Simulation summary

Crystal  System  Method  Remark  Result
MoI$_{4}$···CH$_{3}$OH precursor complex on the gas-phase oxidative-addition pathway to MoH(CH$_{3}$O)I$_{4}$  triplet spin state  ωB97X-D3(BJ)  -  O-H distance (bond that the reaction breaks) 0.97 Å; O-H Mayer bond order (bond that the reaction breaks) 0.93; Mo-O distance (bond that the reaction forms) 2.28 Å; Mo-O Mayer bond order (bond that the reaction forms) 0.27; Mo-H distance (bond that the reaction forms) 2.77 Å; Mo-H Mayer bond order (bond that the reaction forms) 0.00
gas-phase reaction of RuCl4 with H2O giving the oxidative-addition product RuH(OH)Cl4  -  ωB97X-V  a structure keeps a stray imaginary mode; spin-contaminated; a species has a lower, rearranged form; the path may end in a higher isomer of the product  O-H distance (broken bond, in the product) 3.94 Å; O-H Mayer bond order (broken bond, in the product) 0.03; Ru-O distance (new bond in the product) 2.40 Å; Ru-O Mayer bond order (new bond in the product) 0.24; Ru-H distance (new bond in the product) 1.55 Å; Ru-H Mayer bond order (new bond in the product) 0.89
the reactant complex of the gas-phase oxidative addition MoBr4 + CH3OH → MoH(CH3O)Br4  triplet  ωB97X-D3(BJ)  -  O-H distance (bond that the reaction breaks) 0.97 Å; O-H Mayer bond order (bond that the reaction breaks) 0.94; Mo-O distance (bond that the reaction forms) 2.26 Å; Mo-O Mayer bond order (bond that the reaction forms) 0.28; Mo-H distance (bond that the reaction forms) 2.75 Å; Mo-H Mayer bond order (bond that the reaction forms) 0.00
the transition state of the gas-phase oxidative addition NbCp(CO)3 + H2O → NbHCp(OH)(CO)3  singlet path  ωB97X-D3(BJ)  -  O-H distance (breaking bond) 1.46 Å; O-H Mayer bond order (breaking bond) 0.27; Nb-O distance (forming bond) 2.21 Å; Nb-O Mayer bond order (forming bond) 0.64; Nb-H distance (forming bond) 1.83 Å; Nb-H Mayer bond order (forming bond) 0.53
gas-phase abstraction reaction of SiCl(CH$_{3}$)$_{3}$ with OH to give SiCl(CH$_{2}$)(CH$_{3}$)$_{2}$ and H$_{2}$O  -  ωB97X-D3(BJ)  -  O-H distance (new bond in the second product) 0.96 Å; O-H Mayer bond order (new bond in the second product) 1.00; Hirshfeld charge on the O in the second product -0.33 e